Computed values

Calculations on CoPd2AuIn2 (P-4m2) with DFT (PBEsol) yield a volume per atom of 17 Å^3/atom.